DFT results

Calculations on a Ga atom (neighbours O at 1.84, 1.90 and 1.92 Å; H at 1.61 Å; nearest metal Zn at 3.08 Å; 1.62 Å from the defect) at an O vacancy holding two H (charge 0; as two H on metals; the missing O was bonded to 2 Ga and 1 Zn; nearest metals Zn at 1.8 Å, Ga at 2.0 Å, Ga at 2.2 Å, In at 3.6 Å and Zn at 3.7 Å) in amorphous InGaZnO4 quenched at 270 K/ps with LAK ΔSCF on r2SCAN geometries (remark: not checked against measurements; a learned potential made the glass; includes a lasting rearrangement of the glass) yield an EB(Ga 2p) − ⟨EB(Ga 2p, defect-free film)⟩ of 0.03 eV.

Calculations on the gas-phase dissociative ionization e⁻ + CH2=CMeCOOMe → CH3OC(O)CCH2 + CH3⁺ + 2 e⁻ (parent molecule: methyl methacrylate) with B2GP-PLYP-D3(BJ)//ωB97X-D3(BJ) (remark: this method's mean absolute error is over its lab check's limit) yield a 0 K thermochemical threshold energy of 14.08 eV.

Calculations on the sublimation Al2(NEt2)2(tBu)2H2(s) → Al2(NEt2)2(tBu)2H2(g) (molecular crystal, SG P21/c, 2 f.u./primitive cell, hypothetical packing modeled on the Ga analog) with r2SCAN-D4//rev-vdW-DF2 (remark: the same calculation in rev-vdW-DF2 missed its lab check on differences between like compounds) yield a static-lattice sublimation energy of 104.5 kJ mol⁻¹, a heat of sublimation at 298 K (approximated as static energy − 2RT) of 99.6 kJ mol⁻¹ and a D4 vdW part of the vibrationless sublimation energy of 72.1 kJ mol⁻¹.

Calculations on an isolated neutral Be–Bi atom pair (zero of energy at infinitely separated atoms, lowest electronic state obtained) with scalar-relativistic r2SCAN (remark: not checked against measurements) yield an energy relative to the separated atoms at R = 0.45 Å of 780.0 eV, an energy relative to the separated atoms at R = 0.5 Å of 583.9 eV, an energy relative to the separated atoms at R = 0.6 Å of 344.9 eV and an energy relative to the separated atoms at R = 0.7 Å of 208.3 eV.